Calculated properties

formula & space group & case & method & result & expt. \\
\hline
HfWC2 & P4/mmm & on the lattice of HfNbC2 & DFT (PBE) & elastic stiffness constant C13 94.21 GPa; elastic stiffness constant C33 555.4 GPa; elastic stiffness constant C44 164.1 GPa; polycrystalline Poisson's ratio ν (Hill average) 0.211; speed of sound (longitudinal, polycrystalline) 5.945 km/s; transverse elastic wave velocity in the polycrystal 3.597 km/s & - \\
NaLiSe & P4/nmm, #129 & - & DFT (PBEsol) & elastic stiffness constant C13 17.26 GPa; elastic stiffness constant C33 55.52 GPa; elastic stiffness constant C44 19.43 GPa; polycrystalline Poisson's ratio ν (Hill average) 0.239; speed of sound (longitudinal, polycrystalline) 4.447 km/s; transverse elastic wave velocity in the polycrystal 2.605 km/s & - \\
ordered Hf0.5Zr0.5N & P4/mmm, #123 & - & DFT (LDA) & elastic stiffness constant C13 112.5 GPa; elastic stiffness constant C33 657.1 GPa; elastic stiffness constant C44 128.0 GPa; polycrystalline Poisson's ratio ν (Hill average) 0.255; speed of sound (longitudinal, polycrystalline) 6.963 km/s; transverse elastic wave velocity in the polycrystal 3.994 km/s & - \\
Cs2RbTaSe8 & I-42m, #121 & - & DFT (LDA) & elastic stiffness constant C13 10.00 GPa; elastic stiffness constant C33 46.62 GPa; elastic stiffness constant C44 5.50 GPa & - \\
TaWC2 & P4/mmm & - & DFT (PBE) & elastic stiffness constant C13 125.8 GPa; elastic stiffness constant C33 747.1 GPa; elastic stiffness constant C44 163.2 GPa; polycrystalline Poisson's ratio ν (Hill average) 0.253; speed of sound (longitudinal, polycrystalline) 6.440 km/s; transverse elastic wave velocity in the polycrystal 3.701 km/s & - \\
B3BiAsSb & P3m1, #156 & - & DFT (PBE) & elastic stiffness constant C13 28.08 GPa; elastic stiffness constant C33 228.9 GPa; elastic stiffness constant C44 74.16 GPa; polycrystalline Poisson's ratio ν (Hill average) 0.161; speed of sound (longitudinal, polycrystalline) 5.466 km/s; transverse elastic wave velocity in the polycrystal 3.475 km/s & - \\
Zn8S5Se3 & P3m1 & - & DFT (PBEsol) & elastic stiffness constant C13 43.36 GPa; elastic stiffness constant C33 135.3 GPa; elastic stiffness constant C44 27.40 GPa; polycrystalline Poisson's ratio ν (Hill average) 0.308; speed of sound (longitudinal, polycrystalline) 4.967 km/s; transverse elastic wave velocity in the polycrystal 2.615 km/s & - \\
TaMoC2 & P-3m1, #164 & - & DFT (PBE) & elastic stiffness constant C13 247.6 GPa; elastic stiffness constant C33 639.6 GPa; elastic stiffness constant C44 217.0 GPa; polycrystalline Poisson's ratio ν (Hill average) 0.252; speed of sound (longitudinal, polycrystalline) 7.164 km/s; transverse elastic wave velocity in the polycrystal 4.126 km/s & - \\
VNbC2 & P-6m2, #187 & - & DFT (PBEsol) & elastic stiffness constant C13 222.3 GPa; elastic stiffness constant C33 486.5 GPa; elastic stiffness constant C44 121.6 GPa; polycrystalline Poisson's ratio ν (Hill average) 0.297; speed of sound (longitudinal, polycrystalline) 8.502 km/s; transverse elastic wave velocity in the polycrystal 4.570 km/s & - \\
ScTiN2 & P4/mmm, #123 & - & DFT (r2SCAN) & elastic stiffness constant C13 121.5 GPa; elastic stiffness constant C33 511.4 GPa; elastic stiffness constant C44 194.5 GPa; polycrystalline Poisson's ratio ν (Hill average) 0.197; speed of sound (longitudinal, polycrystalline) 10.20 km/s; transverse elastic wave velocity in the polycrystal 6.270 km/s & - \\
Pb2SnI6 & P-3m1, #164 & - & DFT (LDA) & elastic stiffness constant C13 20.23 GPa; elastic stiffness constant C33 36.76 GPa; elastic stiffness constant C44 15.33 GPa; polycrystalline Poisson's ratio ν (Hill average) 0.315 & - \\
4H-Ag & P6_3/mmc, #194 & - & DFT (r2SCAN) & elastic stiffness constant C13 75.72 GPa; elastic stiffness constant C33 168.9 GPa; elastic stiffness constant C44 27.87 GPa; polycrystalline Poisson's ratio ν (Hill average) 0.371; speed of sound (longitudinal, polycrystalline) 3.717 km/s; transverse elastic wave velocity in the polycrystal 1.683 km/s & Ag (Fm-3m): longitudinal speed of sound = 3.6 km/s (isotropic), transverse speed of sound = 1.61 km/s (isotropic); Ag (fcc, Fm-3m): Poisson's ratio = 0.37 (298 K) \\